r2SCAN predicts that orthorhombic PrScO3 has a mean phonon frequency ⟨ω⟩ for Pr atoms of 134 cm-1, a mean phonon frequency ⟨ω⟩ for Sc atoms of 301 cm-1 and a mean phonon frequency ⟨ω⟩ for O atoms of 393 cm-1. r2SCAN predicts that β-NaAlO2 has a mean phonon frequency ⟨ω⟩ for Na atoms of 206 cm-1, a mean phonon frequency ⟨ω⟩ for Al atoms of 486 cm-1 and a mean phonon frequency ⟨ω⟩ for O atoms of 473 cm-1. r²SCAN+rVV10 predicts that BaCu2SnSeS3 (#1) has a mean phonon frequency ⟨ω⟩ for Ba atoms of 83 cm-1, a mean phonon frequency ⟨ω⟩ for Cu atoms of 117 cm-1, a mean phonon frequency ⟨ω⟩ for Sn atoms of 142 cm-1, a mean phonon frequency ⟨ω⟩ for Se atoms of 140 cm-1 and a mean phonon frequency ⟨ω⟩ for S atoms of 240 cm-1. r²SCAN+rVV10 predicts that CaSc2Se4 (#10) has a mean phonon frequency ⟨ω⟩ for Ca atoms of 178 cm-1, a mean phonon frequency ⟨ω⟩ for Sc atoms of 202 cm-1 and a mean phonon frequency ⟨ω⟩ for Se atoms of 141 cm-1. r²SCAN+U gives BiNi2ScO6 (#146) a mean phonon frequency ⟨ω⟩ for Bi atoms of 157 cm-1, a mean phonon frequency ⟨ω⟩ for Ni atoms of 223 cm-1, a mean phonon frequency ⟨ω⟩ for Sc atoms of 269 cm-1 and a mean phonon frequency ⟨ω⟩ for O atoms of 426 cm-1. r²SCAN+rVV10 gives stannite-type Cu2CdSiTe4 a mean phonon frequency ⟨ω⟩ for Cu atoms of 126 cm-1, a mean phonon frequency ⟨ω⟩ for Cd atoms of 95 cm-1, a mean phonon frequency ⟨ω⟩ for Si atoms of 311 cm-1 and a mean phonon frequency ⟨ω⟩ for Te atoms of 117 cm-1. r2SCAN gives KGdP2O7·2H2O (#14) a mean phonon frequency ⟨ω⟩ for K atoms of 111 cm-1, a mean phonon frequency ⟨ω⟩ for Gd atoms of 137 cm-1, a mean phonon frequency ⟨ω⟩ for H atoms of 1685 cm-1, a mean phonon frequency ⟨ω⟩ for P atoms of 641 cm-1 and a mean phonon frequency ⟨ω⟩ for O atoms of 472 cm-1. r2SCAN gives LaYO2(O2) (Cm) a mean phonon frequency ⟨ω⟩ for La atoms of 151 cm-1, a mean phonon frequency ⟨ω⟩ for Y atoms of 182 cm-1 and a mean phonon frequency ⟨ω⟩ for O atoms of 385 cm-1. r²SCAN+rVV10 predicts that Rh2Te2IBr (Cm) has a mean phonon frequency ⟨ω⟩ for Rh atoms of 170 cm-1, a mean phonon frequency ⟨ω⟩ for Te atoms of 136 cm-1, a mean phonon frequency ⟨ω⟩ for I atoms of 103 cm-1 and a mean phonon frequency ⟨ω⟩ for Br atoms of 115 cm-1. r2SCAN gives Ba2Ta2TeO10 (#61) a mean phonon frequency ⟨ω⟩ for Ba atoms of 91 cm-1, a mean phonon frequency ⟨ω⟩ for Ta atoms of 182 cm-1, a mean phonon frequency ⟨ω⟩ for Te atoms of 258 cm-1 and a mean phonon frequency ⟨ω⟩ for O atoms of 450 cm-1. r2SCAN predicts that NaYSiS4 (#4) has a mean phonon frequency ⟨ω⟩ for Na atoms of 107 cm-1, a mean phonon frequency ⟨ω⟩ for Y atoms of 138 cm-1, a mean phonon frequency ⟨ω⟩ for Si atoms of 402 cm-1 and a mean phonon frequency ⟨ω⟩ for S atoms of 241 cm-1. r²SCAN+rVV10 gives TlBiPo2 (#166) a mean phonon frequency ⟨ω⟩ for Tl atoms of 44 cm-1, a mean phonon frequency ⟨ω⟩ for Bi atoms of 61 cm-1 and a mean phonon frequency ⟨ω⟩ for Po atoms of 65 cm-1. r2SCAN predicts that La2Fe2S5 (Cmc21) has a mean phonon frequency of 180 cm-1, a Debye temperature from the mean lattice vibrational frequency of 346 K, a largest phonon band gap of 10 cm-1, a zero-point energy (ZPE) of 33.6 meV/atom and a constant-volume specific heat capacity at 298 K of 0.379 J/(g K). r2SCAN predicts that double perovskite Ba2YOsO6 has a mean phonon frequency ⟨ω⟩ for Ba atoms of 95 cm-1, a mean phonon frequency ⟨ω⟩ for Y atoms of 211 cm-1, a mean phonon frequency ⟨ω⟩ for Os atoms of 200 cm-1 and a mean phonon frequency ⟨ω⟩ for O atoms of 390 cm-1. r²SCAN+rVV10 gives HgGa4As4Se (#160) a mean phonon frequency ⟨ω⟩ for Hg atoms of 64 cm-1, a mean phonon frequency ⟨ω⟩ for Ga atoms of 177 cm-1, a mean phonon frequency ⟨ω⟩ for As atoms of 185 cm-1 and a mean phonon frequency ⟨ω⟩ for Se atoms of 153 cm-1. r2SCAN gives RhSbO4 (#14) a mean phonon frequency ⟨ω⟩ for Rh atoms of 260 cm-1, a mean phonon frequency ⟨ω⟩ for Sb atoms of 239 cm-1 and a mean phonon frequency ⟨ω⟩ for O atoms of 489 cm-1. r²SCAN+U gives congolite (Fe3B7O13Cl) a mean phonon frequency ⟨ω⟩ for Fe atoms of 190 cm-1, a mean phonon frequency ⟨ω⟩ for B atoms of 868 cm-1, a mean phonon frequency ⟨ω⟩ for O atoms of 605 cm-1 and a mean phonon frequency ⟨ω⟩ for Cl atoms of 164 cm-1. r²SCAN+U predicts that BiCoIrO6 (#102) has a mean phonon frequency ⟨ω⟩ for Bi atoms of 138 cm-1, a mean phonon frequency ⟨ω⟩ for Co atoms of 217 cm-1, a mean phonon frequency ⟨ω⟩ for Ir atoms of 202 cm-1 and a mean phonon frequency ⟨ω⟩ for O atoms of 433 cm-1. r2SCAN gives ThCu2 (#191) a mean phonon frequency ⟨ω⟩ for Th atoms of 76 cm-1 and a mean phonon frequency ⟨ω⟩ for Cu atoms of 138 cm-1. r2SCAN gives ordered Cd0.5Zn0.5O (#33) a mean phonon frequency ⟨ω⟩ for Cd atoms of 120 cm-1, a mean phonon frequency ⟨ω⟩ for Zn atoms of 183 cm-1 and a mean phonon frequency ⟨ω⟩ for O atoms of 419 cm-1. r2SCAN predicts that enargite-type Cu3SbS4 has a mean phonon frequency of 186 cm-1, a Debye temperature from the mean lattice vibrational frequency of 357 K, a largest phonon band gap of 78 cm-1, a zero-point energy (ZPE) of 34.6 meV/atom and a constant-volume specific heat capacity at 298 K of 0.417 J/(g K). r²SCAN+rVV10 gives Sb4Te3 (#166) a mean phonon frequency of 92 cm-1, a Debye temperature from the mean lattice vibrational frequency of 176 K, a largest phonon band gap of 0 cm-1, a zero-point energy (ZPE) of 17.0 meV/atom and a constant-volume specific heat capacity at 298 K of 0.197 J/(g K). r²SCAN+U predicts that Ca2MnGaO5 (Pnma) has a mean phonon frequency of 327 cm-1, a Debye temperature from the mean lattice vibrational frequency of 627 K, a largest phonon band gap of 21 cm-1, a zero-point energy (ZPE) of 60.8 meV/atom and a constant-volume specific heat capacity at 298 K of 0.629 J/(g K). r2SCAN gives Mo2N (#194) a mean phonon frequency ⟨ω⟩ for Mo atoms of 207 cm-1 and a mean phonon frequency ⟨ω⟩ for N atoms of 499 cm-1. r2SCAN predicts that AgAsO4 (#15) has a mean phonon frequency ⟨ω⟩ for Ag atoms of 196 cm-1, a mean phonon frequency ⟨ω⟩ for As atoms of 308 cm-1 and a mean phonon frequency ⟨ω⟩ for O atoms of 466 cm-1. r²SCAN+U predicts that Na3TiCl6 (#14) has a mean phonon frequency ⟨ω⟩ for Na atoms of 133 cm-1, a mean phonon frequency ⟨ω⟩ for Ti atoms of 231 cm-1 and a mean phonon frequency ⟨ω⟩ for Cl atoms of 153 cm-1. r²SCAN+rVV10 gives Rb3Au3Sb2 (#166) a mean phonon frequency ⟨ω⟩ for Rb atoms of 69 cm-1, a mean phonon frequency ⟨ω⟩ for Au atoms of 60 cm-1 and a mean phonon frequency ⟨ω⟩ for Sb atoms of 118 cm-1. r2SCAN predicts that RbNa2AuO2 (Pnnm) has a mean phonon frequency ⟨ω⟩ for Rb atoms of 81 cm-1, a mean phonon frequency ⟨ω⟩ for Na atoms of 197 cm-1, a mean phonon frequency ⟨ω⟩ for Au atoms of 94 cm-1 and a mean phonon frequency ⟨ω⟩ for O atoms of 351 cm-1. r2SCAN predicts that calcite LuBO3 (#167) has a mean phonon frequency ⟨ω⟩ for Lu atoms of 127 cm-1, a mean phonon frequency ⟨ω⟩ for B atoms of 899 cm-1 and a mean phonon frequency ⟨ω⟩ for O atoms of 496 cm-1. r2SCAN gives alpha-BeH2 a mean phonon frequency ⟨ω⟩ for Be atoms of 500 cm-1 and a mean phonon frequency ⟨ω⟩ for H atoms of 1237 cm-1. r²SCAN+U gives CrMoF6 (R-3) a mean phonon frequency ⟨ω⟩ for Cr atoms of 343 cm-1, a mean phonon frequency ⟨ω⟩ for Mo atoms of 232 cm-1 and a mean phonon frequency ⟨ω⟩ for F atoms of 322 cm-1. r2SCAN predicts that LaRhTeO6 (#163) has a mean phonon frequency ⟨ω⟩ for La atoms of 120 cm-1, a mean phonon frequency ⟨ω⟩ for Rh atoms of 259 cm-1, a mean phonon frequency ⟨ω⟩ for Te atoms of 252 cm-1 and a mean phonon frequency ⟨ω⟩ for O atoms of 452 cm-1.